According to r2SCAN+U shifted to the HSE06 gap, MgNi₂Fe₃Sb(PO₄)₆ (space group P1, no. 1) has a refractive index at 589 nm (at 44° from b) of 1.76, a refractive index at 589 nm (at 57° from c) of 1.77 and a refractive index at 589 nm (at 25° from a) of 1.77. At the r2SCAN shifted to the HSE06 gap level, Ba₃Dy₂O₅Cl₂ (space group I4/mmm, no. 139) shows a refractive index at 589 nm (across c) of 1.90 and a refractive index at 589 nm (along c) of 1.91.